Crystal	Symmetry	Case	Functional	Remark	Result
amorphous In-Zn oxide (In:Zn = 1:1)	-	O atom (bonded to 3 In and 1 Zn; 2.92 Å from the defect) at an O vacancy holding one H (charge +1; as H on metal; the missing O was bonded to 2 In and 2 Zn; nearest metals Zn at 1.9 Å, In at 2.1 Å, Zn at 2.6 Å, In at 3.0 Å and In at 3.6 Å)	LAK on r2SCAN geometries	such values missed their lab check; a learned potential made the glass	oxygen-17 quadrupolar coupling C_Q -3.27 MHz
Ru(EtCp)2 adsorbed on bare hexagonal La2O3(0001)	-	non-dissociative adsorption, θ = 0.83 nm⁻²	r2SCAN+rVV10	not checked against measurements	adsorption energy (negative if bound) -0.96 eV
Ca/Ge co-substituted wurtzite GaN with cation-site fractions of 4.17% Ca and 4.17% Ge	-	stress-free, one Ga44Ca2Ge2N48 SQS, homogeneous ferroelectric reversal along the path through the layered-hexagonal nonpolar reference	r2SCAN+rVV10	not checked against measurements	ΔEsw (switching barrier) 463.2 meV per formula unit; ΔE(reversed − initial), same dopant site occupancy 1.7 meV per formula unit; spontaneous polarisation along c, taken as half the switched charge 132.2 μC/cm²
freestanding (001)-oriented ZrO2 thin film 6 cation layers thick, cut from the ferroelectric orthorhombic Pca2_1 phase	-	polar axis [001], (1×2) surface cell of 53 Å² with 2 × (OH⁻ adsorbed on the P+ surface, H⁺ on the P− surface) and 2 Lu_Zr + 1 V_O, dopants at the slab center	r2SCAN+rVV10	not checked against measurements; the doped film is only metastable	mean doping-induced bond-vector change in cation layer 1 from the positive polar face 0.02 angstrom; mean doping-induced bond-vector change in cation layer 2 from the positive polar face 0.05 angstrom; mean doping-induced bond-vector change in cation layer 3 from the positive polar face 0.17 angstrom; mean doping-induced bond-vector change in cation layer 4 from the positive polar face 0.32 angstrom; mean doping-induced bond-vector change in cation layer 5 from the positive polar face 0.52 angstrom; mean doping-induced bond-vector change in cation layer 6 from the positive polar face 0.49 angstrom
Cl dopant at the O site of amorphous In-Ga-O with cation ratio In:Ga = 1:5	-	O site, first coordination shell in the undefected structure: 2 Ga (1.85, 1.86 Å) + 1 In (2.18 Å)	HISS	a learned potential made the glass; not checked against measurements; one site in one model	Fermi level, counted upwards from the conduction band minimum, at which the ion takes two electrons and parts into a neutral O vacancy and a distant ion (charge +1) -0.01 eV
hexagonal GaN	-	complex formed by a N monovacancy and Sn substituting for Ga, most stable geometry for each charge state	HSE06	not checked against measurements	lowest principal value of the force dipole tensor at defect charge q = +1, Fermi level at the top of the valence band (positive when it dilates the crystal) 1.9 eV; P2 (principal elastic dipole components ordered P1 ≤ P2 ≤ P3, positive = expansive), q = +1, EF = E_VBM 5.1 eV; highest principal component of the elastic dipole tensor, P_max (charge state +1, Fermi level at the valence band maximum, positive for expansion of the host) 11.6 eV
CF2 adsorbed on Pt(111)-(2×2)-O with 0.25 ML O in fcc hollows	-	non-dissociative adsorption, θ = 0.94 nm⁻²	vdW-DF2	not checked against measurements; at best metastable, as a reacted form is lower in r2SCAN+rVV10; a bond of the surface opens	adsorption energy (negative if bound) -2.48 eV
baddeleyite-type HfO2	-	complex formed by interstitial O and Sn substituting for Hf, charge state -1, total spin 1/2, approximate point group C1	r2SCAN on HSE06 geometries	this charge is never the stable one	total hafnium spin population -0.04 electrons; total oxygen spin population 1.03 electrons; total tin spin population 0.00 electrons
reaction Mo((CH3)3CN)(N(CH3)2)2* → Mo((CH3)3CN)(N(CH3)2)* + N(CH3)2* on Si-terminated Mo5Si3(110)	-	-	harmonic transition-state theory on rev-vdW-DF2	this method missed its lab check on barriers; a ligand is bound by another atom than usual; the barrier may be too low, as DFT didn't follow the whole path	log10 of the reverse reaction rate per site in s⁻¹ at unit coverages and 300 °C 1.0
amorphous In-Ga oxide (In:Ga = 3:1)	-	nearest metal to an H on metal at an O vacancy holding one H (charge -1; with two electrons trapped on metals)	HSE06 ΔSCF on r2SCAN geometries	not checked against measurements; a learned potential made the glass; without the cell's charged background, about 0.2 eV higher per unit of positive charge; most sites may ionize in a larger cell; some sites aren't minima in HSE06; most sites are probably less stable than at charge +1	mean In 3d core-level binding-energy shift over 7 In sites (relative to the In mean in the defect-free film) -0.05 eV; min. ΔBE(In 3d) (7 In sites, vs. mean In BE of the defect-free film) -0.59 eV; shift in In 3d core-electron binding energy (ΔCEBE) from the In average of the film without defects, maximum of 7 indium sites 0.53 eV; In 3d core-level shift (CLS) from the mean In 3d binding energy of the defect-free film, averaged over the 3 sites with 4 O and 1 H nearest neighbours 0.00 eV; In 3d core-level shift (CLS) from the mean In 3d binding energy of the defect-free film, averaged over the 4 sites with 5 O and 1 H nearest neighbours -0.08 eV
rutile TiO2 codoped with 1 Mg_Ti and 1 W_Ti per 16 f.u.	-	most favourable arrangement found, vanishing stress tensor, Fmm2, reference rutile cell axes with a ≤ b	LDA	not checked against measurements; functionals disagree on how polar it is; undoped rutile TiO2 comes out much too soft; includes local shifts around the defects	average polar displacement of Ti along a 0.000 angstrom; polar displacement parallel to b averaged over titanium sites 0.000 angstrom; avg. Ti polar shift ∥ c 0.002 angstrom; ionic polarization P_ion (nominal charges) 0.0 μC/cm²
a single Mo adatom at a close-packed step of Ag(100)	-	-	transition-state theory on RPBE with r2SCAN+rVV10's prefactor	the same calculation in r2SCAN+rVV10 missed its lab check on barriers; the adatom is metastable, as it's lower once it enters or rearranges the surface	rate constant k(25 °C) per path for hops along the step's lower edge 4.2e+07 s⁻¹; rate constant k(100 °C) per path for hops along the step's lower edge 3.8e+08 s⁻¹; rate constant k(250 °C) per path for hops along the step's lower edge 4.7e+09 s⁻¹; rate constant k(400 °C) per path for hops along the step's lower edge 1.9e+10 s⁻¹
Cl-modified Al(111) (3.6 Cl nm⁻² added to the bare surface)	-	recoil ejection of AlCl from the surface, kick along the outward normal to the group fragment of 1 Al and 1 Cl as a whole with ligands that it shared with its neighbours, which has 8 Al-Al and 1 Cl-Al bonds to the surface and whose Al lies 3.55 Å below the highest atom, 0.83 nm² cell at 0 K, one trajectory after a recoil of 4.001 eV	r2SCAN molecular dynamics	-	rise of the fragment of 1 Al and 1 Cl (at 159.52 fs) 3.53 Å; rise of the fragment of 1 Al and 1 Cl (at 198.48 fs) 4.01 Å; rise of the fragment of 1 Al and 1 Cl (at 245.23 fs) 4.53 Å; rise of the fragment of 1 Al and 1 Cl (at 288.08 fs) 5.01 Å
H incorporated interstitially just under the mixed Co–Si termination of CoSi2(110)	-	adsorbate density 9.9 H nm⁻² (8/cell), lowest-energy position of the weakest-bound atom for depths from 2.15 to 4.3 Å, remaining adsorbates on the surface	BEEF-vdW on rescaled rev-vdW-DF2 geometries	the same calculation in rev-vdW-DF2 missed its lab check on pure metals; reference state: metastable, as a structure with another adatom moved lies lower	energy relative to adsorbed H 1.29 eV
chromium-doped HfO2 in the polar Pca2_1 phase, Cr on 12.5% of cation sites with compensating V_O on 3.12% of O sites	-	no applied stress, one quasirandom Hf28Cr4O62 supercell, single-domain homogeneous reversal, Pbcm-mediated, O crossing from one side of the cation planes to the other	PBEsol	not checked against measurements; includes an atom's hop to another site	ΔEsw (switching barrier) 161.2 meV per formula unit; ΔE(reversed − initial), same dopant site occupancy 19.9 meV per formula unit; spontaneous polarisation along c, taken as half the switched charge 74.9 μC/cm²
conversion of adsorbed Ru(acac)2(CO)2 into adsorbed Ru(acac)2(CO) plus adsorbed CO on Ru(0001) covered beforehand with 13.2 Al per nm²	-	1.59 nm² cell, acac: acetylacetonate	rev-vdW-DF2	this method missed its lab check on clean surfaces' barriers; the surface itself rearranges; the barrier may be far too high, as the path may not begin at the reactant's lowest pose; the search may have missed a lower arrangement of the layer	ETS − EIS, with the adsorbed reactant as initial state 1.56 eV
a bilayer of MoSiGeN4 (N-Ge-N-Mo-N-Si-N from the bottom) on MoSi2N4 sliding from AbBcBbA BaAcAaB to AbBcBbA CbBaBbC stacking	-	sites lettered from the bottom, anions in capitals, strained to a common lattice	r2SCAN+rVV10	not checked against measurements	lattice const. 2.915 angstrom; equi-biaxial in-plane strain ε∥ in MoSi2N4 0.85 %; biaxial strain of the MoSiGeN4 (N-Ge-N-Mo-N-Si-N from the bottom) layer -0.91 %; size of the electrostatic potential jump across an isolated MoSiGeN4 layer strained to this lattice 0.579 V; change in the electrostatic potential step (top vacuum minus bottom vacuum) -80.8 mV; switchable P_2D (half the absolute change in vertical dipole per area) 0.358 pC/m
bilayer of PtSSe (Se-Pt-S from the bottom) on H-MoTe2 sliding from AbA BaC to AbA CbA stacking	-	bottom-up stacking notation, uppercase anions, strained into a commensurate 1×1 cell	optB86b-vdW	not checked against measurements	lattice const. 3.569 angstrom; change in the electrostatic potential step (top vacuum minus bottom vacuum) -30.5 mV; switchable P_2D (half the absolute change in vertical dipole per area) 0.135 pC/m
rutile SnO2(110) bearing terminal and bridging OH at 4.7 and 4.7 nm⁻² respectively	-	O atom (in HO2; bonded to O, and to Sn of the surface; accepting an H bond from O) of the adsorbed product of the step OH* + H2O2 → OOH* + H2O, surface coverage 0.78 nm⁻²	PBEsol ΔSCF on r2SCAN+rVV10 geometries	not checked against measurements; the product may have lower forms	O 1s CLS vs. gaseous H2O2 (O site bonded to H and O) -3.65 eV
Hf	P6_3/mmc	rhodium impurity atoms dissolved	r²SCAN	this method missed its lab check	equilibrium Ea for interstitial diffusion, from the ground-state site 1.71 eV
the reaction Hf(NH2)Cl4* → Hf(HCl)(NH)Cl3* on Hf/N-terminated HfN(100)	-	-	optB88-vdW//rev-vdW-DF2	this method puts whole depositions too far uphill	reaction energy with each species adsorbed separately 1.81 eV
NbSi2	P6_222	Pt diffusion via vacancies, substituting for Si, as a complex with a vacant Si site	r²SCAN	not checked against measurements; activation energies built on it missed their lab check	diffusion barrier along [001] 1.09 eV; upper limit on the migration energy for diffusion in all three dimensions 1.17 eV; maximum saddle-point energy of the dopant-moving jumps, with the lowest dopant–vacancy pair as zero 0.84 eV
InGaZnO4	P2/m	complex formed by N substituting for O and N substituting for O, Ga and Zn ordered in rows, charge +1, spin 1/2, on the O site with 2 Ga and 2 Zn at a mean 1.99 Å and the O site with 2 Ga and 2 Zn at a mean 1.99 Å, about C2h symmetry, nucleus: In with 6 O at 2.17 to 2.22 Å, 5.34 Å from the atom with the most spin, mean of 4 alike	r2SCAN on HSE06 geometries	the isotropic part lacks core polarization	indium-115 isotropic HFC constant 2.22 MHz; ¹¹⁵In dipolar hyperfine coupling T (A∥ = A_iso + 2T) 0.22 MHz
extra H atom at an interstitial site near the amorphous La2O3/amorphous SiO2 interface	-	depth of 5.3 Å in amorphous La2O3 from interface 2, 1 O neighbor(s) in charge state +1, 3 La neighbor(s) in charge state -1	HISS	one site in one model; not converged with the cell's size; the same calculation in HSE06 missed its lab check	(+1/-1) charge transition level above the VBM of amorphous La2O3 3.78 eV